| Formula | Case | Functional | Remark | Result |
|---|---|---|---|---|
| 2×1-reconstructed Si₀.₅Ge₀.₅(100) surface, one F per dimer atom | etch step (*Si)SiF3 + F(g) → *Si• + SiF4(g) (F• breaking the last Si-Si back bond; once the site has reacted with 2 F2), initial bond lengths of one Si at the site: Si–F 1.56, 1.58 and 1.59 Å, Si–Si 2.34 Å, 1.22 nm² surface cell | r²SCAN+rVV10 | this method missed its lab check on barriers; its electronic state is in doubt; no saddle was found; one random arrangement of the alloy; semilocal DFT tends to lower or remove radicals' barriers | overall barrier (largest rise from any state to a later one, desorption included) 0.55 eV |
| O out-diffusion at the Si-terminated C49-TiSi₂(021) surface | axes a < c < b, the most weakly bound atom of an adsorbed layer of 4.9 O atoms/nm² (4 per cell), with the others left on the surface, from its most stable site 2.37 to 4.73 Å deep to that up to 2.37 Å deep | BEEF-vdW on rescaled rev-vdW-DF2 geometries | not checked against measurements; the real surface would probably be partly covered by its own adatoms | overall barrier (without zero-point energy) 0.59 eV |
| outdiffusion of atomic sulfur at the silicon/titanium-terminated Ti₅Si₃(0001) surface | from the preferred subsurface site in the top 2.15 Å to the preferred adsorption site, at 2.1 S atoms per nm² | BEEF-vdW on rescaled rev-vdW-DF2 geometries | not checked against measurements | overall barrier (without zero-point energy) 2.66 eV |
| outward migration of nitrogen at Ti(0001) | 1.9 × 10¹⁴ N atoms/cm², migration from the most favorable site 2.15–4.3 Å deep to the most favorable one no deeper than 2.15 Å | rev-vdW-DF2 | this method missed its lab check; magnetic, but relaxed without spin | overall barrier (without zero-point energy) 2.12 eV; zero-point correction to the barrier -0.04 eV; rate prefactor (300 °C) 9.4e+12 s⁻¹ |
| Ta(110) bearing 0.8 terrace F per nm² | etch step *Ta + *F → TaF(g) (the Ta is an adatom, and takes F from the terrace), cell area 1.23 nm² | r²SCAN+rVV10 | not checked against measurements; a higher saddle may lie on the way; its electronic state is in doubt | overall barrier (largest rise from any state to a later one, desorption included) 6.46 eV |
| fluorine ingress at the stepped (211) face of rhodium | most weakly bound F adatom at a coverage of 5.6 atoms/nm² (4 per cell), the rest remaining adsorbed, from its most stable surface site to its most stable subsurface site within 2.15 Å of the surface | r²SCAN+rVV10 on rescaled rev-vdW-DF2 geometries | not checked against measurements; the slab may have a lower magnetic state; the saddle leads to a state with a displaced host atom | overall barrier (without zero-point energy) 4.35 eV |
| low-cristobalite SiO₂(101) carrying 4.9 single (Q³) SiOH groups per 100 Å² | reaction O-Si(OEt)3* + OH → O-Si(OEt)2(OCHMe)* + H2O (hydrogen abstraction by a radical; following O-H* + Si(OEt)4 → O-Si(OEt)3* + EtOH; the grafted Si is bonded to one O of the surface), simulation cell of area 1.63 nm² | HSE06-D3(BJ)//r²SCAN+rVV10 | not checked against measurements; no saddle was found | overall barrier (largest rise from any state to a later one, desorption included) 0.67 eV |
| hydroxyl-covered α-Al₂O₃(0001) surface bearing 15.3 bridging OH groups nm⁻² | reaction O-AlBr2* + H2O → O-AlBr(OH)* + HBr (co-reactant's ligand exchange; following O-H* + AlBr3 → O-AlBr2* + HBr; the grafted Al is bonded to one O and two OH of the surface), surface supercell of 1.37 nm² | rev-vdW-DF2//r²SCAN+rVV10 | r2SCAN+rVV10 missed its lab check on barriers; a lower path may exist; other bonds change too; the saddle may be that of another motion | overall barrier (largest rise from any state to a later one, desorption included) 0.89 eV |
| bare GaP(110) | etch step (*P)2(*PH)GaCl → the surface without it + GaCl(g) (GaCl leaving; once the site has reacted with 1 HCl), 1.25 nm² cell | HSE06-D3(BJ)//r²SCAN+rVV10 | not checked against measurements; a spin crossing wasn't calculated; it's only for a move to another site; the saddle may be that of another motion | overall barrier (largest rise from any state to a later one, desorption included) 3.47 eV |
| RuAl(110) with 1.0 F per nm² on its terrace | etch step *RuF2 + *F → RuF3(g) (the Ru is an adatom, and takes F from the terrace), 1.00 nm² cell | RPBE//r²SCAN+rVV10 | not checked against measurements; a higher saddle may lie on the way; a structure isn't fully relaxed; its electronic state is in doubt; r2SCAN+rVV10's magnetism here may be an artefact; the open-shell product is less sure | overall barrier (largest rise from any state to a later one, desorption included) 3.90 eV |
| outward H migration at the Si-terminated MoSi₂(10-11) surface (hexagonal phase) | from the preferred subsurface site in the top 2.15 Å to the preferred adsorption site, at 1.4 H atoms per nm² | r²SCAN+rVV10 on rescaled rev-vdW-DF2 geometries | not checked against measurements | overall barrier (without zero-point energy) 0.01 eV |
| N penetration into TiSi(210) (Si/Ti termination) | axes b < c < a, 1.0 N atoms/nm², from its most stable site up to 2.15 Å deep to that 2.15 to 4.3 Å deep | RPBE on rescaled rev-vdW-DF2 geometries | not checked against measurements | overall barrier (without zero-point energy) 1.36 eV |
| ZnF₂(110) plus one ZnF₂ unit | ligand transfer F* + AlCl(CH3)2 → Cl* + AlF(CH3)2, which hands Cl to the added Zn atom (originally bonded to 5 F), cell area 1.65 nm² | rev-vdW-DF2//r²SCAN+rVV10 | r2SCAN+rVV10 missed its lab check on barriers; a higher saddle may lie on the way; the product has a lower form | overall barrier (largest rise from any state to a later one, desorption included) 1.82 eV |
| hydroxylated anatase TiO₂(001) surface with a terminal OH density of 4.7 nm⁻² | reaction O-H* + Zr(NMe2)4 → O-Zr(NMe2)3* + HNMe2 (first ligand exchange), surface supercell of 1.28 nm² | RPBE//r²SCAN+rVV10 | r2SCAN+rVV10 missed its lab check on barriers; no saddle was found; other bonds change too | overall barrier (largest rise from any state to a later one, desorption included) 0.00 eV |
| amorphous AlF₃ model | ligand transfer F* + Sn(acac)2 → acac* + SnF(acac), which hands acac to a top Al atom (originally bonded to 5 F), cell area 1.39 nm² | r²SCAN+rVV10 | this method missed its lab check on barriers; a higher saddle may lie on the way; a lower path may exist; a more strongly bound state lies off this path; one site of one small amorphous model; the barrier may be largely the molecule's release from another site; the saddle may be that of another motion | overall barrier (largest rise from any state to a later one, desorption included) 2.28 eV |
| inward diffusion of N at the Al-terminated γ-TiAl(110) surface | indices of the four-atom cell, 1.5 N atoms/nm², from its most stable site up to 2.15 Å deep to that 2.15 to 5 Å deep | rev-vdW-DF2 | not checked against measurements | overall barrier (without zero-point energy) 2.44 eV; zero-point correction to the barrier -0.03 eV; rate prefactor (300 °C) 8.5e+12 s⁻¹ |